RPBE//rev-vdW-DF2 gives the elementary step SiH3Cl* → SiH3* + Cl* on CoSi2(111) (Si termination) with N,N'-diisopropylacetamidinate pre-adsorbed at 1.3 per nm² (1.49 nm² cell, iPr-amd: N,N'-diisopropylacetamidinate) a reverse activation barrier from the separately adsorbed products of 1.89 eV and an energy of the transition state relative to the gas-phase reactant of 1.86 eV.
r2SCAN ΔSCF predicts that a Ga atom (neighbours O at 1.87, 1.92, 1.96 and 1.97 Å; H at 1.69 Å; nearest metal Zn at 2.77 Å; 1.69 Å from the defect) at an O vacancy holding two H (charge 0; as two H on metals; the missing O was bonded to 3 Ga; nearest metals Ga at 1.8 Å, Ga at 2.1 Å, Ga at 2.2 Å, Ga at 3.1 Å and Zn at 3.4 Å) in amorphous Ga-Zn oxide (Ga:Zn = 5:1) (remark: not checked against measurements; a learned potential made the glass) has a core-level Ga 2p binding-energy shift (relative to its element's mean in the defect-free film) of -0.07 eV.
r2SCAN+rVV10 gives the reaction OH* + MeOH → OMe* + H2O (surface group's replacement) on hydroxylated wurtzite ZnO(0001) (5.6 bridging OH nm⁻²) (in-plane supercell area 1.08 nm²) (remark: not checked against measurements; the polar slab has an unscreened field) an adsorption energy before reaction (negative if bound) of -1.03 eV and a reaction energy (from the separated reactants to the separated products, at the best site found) of -0.08 eV.
DFT (r2SCAN) predicts that vanadium diffusing interstitially in IrO2 (iridium oxide) in P42/mnm, No. 136 has a Bader charge of V (at the transition state) of 1.77 e, a magnetic moment of V (at the transition state) of 1.29 μB, a relaxation volume (at the transition state) of 10.4 Å³, a shortest V-O distance (at the transition state) of 1.93 Å and a shortest V-Ir distance (at the transition state) of 2.43 Å.
DFT (r2SCAN) gives an O atom (bonded to 2 In and 1 Ga; 3.51 Å from the defect) at interstitial H (charge -1; as a hydroxyl; nearest metals Ga at 2.4 Å, In at 2.5 Å, In at 2.7 Å, In at 2.7 Å and In at 2.8 Å) in amorphous In-Ga oxide (In:Ga = 2:1) (remark: such values missed their lab check; a learned potential made the glass; metals trap two of the electrons, and in HSE06 such forms are almost never as stable as charge +1) a quadrupole coupling C_Q of ¹⁷O of 2.64 MHz and a field-gradient asymmetry η of 0.39.
rev-vdW-DF2 predicts that the band of the bend of H bonded to Si and Sn (the higher in wavenumber of 2 such; one mode per cell) at the reacting site after the step SnH4(g) → SnH3* + H* (at neighbouring atoms of two dimers in one row (bare Si and bare Ge)) on pristine Si(001)(2×1) (2.4 nm² per periodic cell) (remark: not checked against measurements; the product may have lower forms) has an infrared intensity (per cell, field normal to the surface) of 0.3 km/mol.
DFT (r2SCAN) gives an O atom (neighbours In at 2.00 Å (which has 4 O), In at 2.13 Å (6 O), In at 2.14 Å (6 O); 2.74 Å from the defect) at an O vacancy (charge +2; the missing O was bonded to 4 In; nearest metals In at 2.3 Å, In at 2.5 Å, In at 2.5 Å, In at 2.7 Å and In at 3.7 Å) in amorphous-phase In2O3 (remark: such values missed their lab check; a learned potential made the glass) a quadrupole coupling C_Q of ¹⁷O of 5.75 MHz and a field-gradient asymmetry η of 0.36.
DD-PBE0 on HSE06 geometries gives a pair made of a Zr atom occupying a Hf lattice site and an O self-interstitial in monoclinic HfO2 in P21/c, No. 14 (charge +1, spin 1/2, about C1 symmetry, nucleus: O with 3 Hf at 2.05 to 2.13 Å and 1 O at 2.29 Å, 2.29 Å from the atom with the most spin) (remark: this charge is never the stable one) an isotropic ¹⁷O hyperfine coupling a of -22.8 MHz, an axial ¹⁷O hyperfine coupling b (A∥ = a + 2b) of -17.8 MHz, a quadrupole coupling eQVzz/h of ¹⁷O of 1.14 MHz and a net spin on the atom (in its Voronoi cell) of 0.102 electrons.
r2SCAN+rVV10//rev-vdW-DF2 predicts that *NH3 → *NH2 + *H on CH2CHCHCH2*-precovered Mo(110), 1.8 CH2CHCHCH2* nm⁻² (slab cell with a surface area of 1.12 nm²) (remark: not checked against measurements; the layer has a lower arrangement that the search missed) has a reaction energy (each species adsorbed separately) of -1.28 eV.
RPBE//rev-vdW-DF2 gives CH2NH2_ads → CH2NH_ads + H_ads on silicon-terminated Mo5Si3(110) (remark: not checked against measurements) a reaction energy (each species adsorbed separately) of -0.54 eV.
hybrid DFT (HSE06) predicts that wurtzite-structure Zn0.67Mg0.33O with 8.33% cation-site occupancy by scandium and 4.17% charge-compensating metal-site vacancies (stress-free, Zn26Mg16Sc4O48 SQS supercell, one configuration) (remark: not checked against measurements; functionals disagree widely) has an electromechanical coupling kt² of 23.1 %.
PBEsol on HSE06 geometries gives Te on P's site next to a vacancy of Ga in zinc-blende GaP in F-43m (charge +1, spin 3/2, about C3v symmetry, nucleus: P with 4 Ga at 2.35 to 2.38 Å, 6.68 Å from the atom with the most spin, mean of 3 alike) (remark: the ground state is unsure; not a gapped ground state in this method; the isotropic part lacks core polarization; in a test radical the isotropic part was over 25% off the all-electron value) an isotropic ³¹P hyperfine coupling a of 5.88 MHz and an axial ³¹P hyperfine coupling b (A∥ = a + 2b) of 2.05 MHz.
r2SCAN molecular dynamics predicts that the recoil ejection of GaCl from the surface of reconstructed amorphous InGaZnO4 with OH, then OH replaced by Cl at 5.2 per nm² (kick along the outward normal to the group GaCl as a whole with ligands that it shared with its neighbours, which has 3 Ga-O and 1 Cl-In bonds to the surface and whose Ga lies 3.27 Å below the highest atom, 1.16 nm² cell at 0 K, one trajectory after a recoil of 15.49 eV) (remark: a learned potential made the glass) has a gain in potential energy (at 97.3 fs) of 9.48 eV, a gain in potential energy (at 119.8 fs) of 9.88 eV, a gain in potential energy (at 145.3 fs) of 10.34 eV, a gain in potential energy (at 172.3 fs) of 10.20 eV and a gain in potential energy (at 199.3 fs) of 10.07 eV.
PBEsol on HSE06 geometries predicts that a P atom occupying a Si lattice site in zircon (ZrSiO4) (charge -2, spin 1/2, about C1 symmetry, nucleus: O with 1 Si at 1.66 Å and 2 Zr at 2.08 to 2.31 Å, 2.87 Å from the atom with the most spin) (remark: this charge is never the stable one) has an isotropic ¹⁷O hyperfine coupling a of -14.5 MHz, an axial ¹⁷O hyperfine coupling b (A∥ = a + 2b) of -1.54 MHz and a net spin on the atom (in its Voronoi cell) of 0.015 electrons.
ωB97X-D3(BJ) gives the post-reaction complex of the silylation Co(CH2CHCH2)(CO)3 + Si2Cl6 → Co(SiCl3)(CO)3 + SiCl3CH2CHCH2 in the gas phase (total electron spin 0) a Si-C distance (bond that the reaction forms) of 1.86 Å and a Si-C Mayer bond order (bond that the reaction forms) of 1.09.
RPBE on rescaled rev-vdW-DF2 geometries predicts that the Sb_Ru defect 4.4 Å below the Ru(10-11) surface (remark: the same calculation in rev-vdW-DF2 missed its lab check on pure metals) has a substitution energy (Sb taken from gaseous SbH3 minus 3/2 H2, Ru returned to solid Ru) of -0.11 eV.